DFT results

| compound | symmetry | system | functional | remark | result |
|---|---|---|---|---|---|
| Al3GaP4 | P-43m | Sb_P, ordered alloy, under the most favorable growth conditions for the defect, Δμ_Sb = 0 eV and Δμ_P = -0.58 eV relative to the elemental phases | r2SCAN with HSE06 band edges | not checked against measurements | energy of formation for net charge 0 with the electron chemical potential at the VBM 0.82 eV; formation energy (EF = Eg/2) 0.82 eV |
| Al2SbAs | P-4m2 | Ta_i, ordered alloy, under the most favorable growth conditions for the defect, Δμ_Ta = -0.44 eV relative to the elemental phase | r2SCAN+rVV10 with HSE06 band edges | a lower state may be missing; not checked against measurements | energy of formation for net charge +2 with the electron chemical potential at the VBM 1.88 eV; energy of formation for net charge +1 with the electron chemical potential at the VBM 2.65 eV; energy of formation for net charge 0 with the electron chemical potential at the VBM 3.83 eV; energy of formation for net charge -1 with the electron chemical potential at the VBM 5.50 eV; formation energy (EF = Eg/2) 3.21 eV |
| rhombohedral Sb2Te3 | - | Pt_i, growth conditions chosen to minimise the dopant's formation energy, Pt chemical potential -1.14 eV referenced to the element | r2SCAN+rVV10 with HSE06 band edges | an unsure finite-size correction; a lower state may be missing; not checked against measurements | energy of formation for net charge +2 with the electron chemical potential at the VBM 2.12 eV; energy of formation for net charge 0 with the electron chemical potential at the VBM 1.72 eV; formation energy (EF = Eg/2) 1.72 eV |
| monoclinic HfO2 | P21/c | Re_Hf, under the most favourable growth conditions for the dopant, Δμ_Re = 0 eV and Δμ_Hf = -6.48 eV relative to the elemental phases | r2SCAN with HSE06 band edges | not checked against measurements | energy of formation for net charge -4 with the electron chemical potential at the VBM 20.33 eV |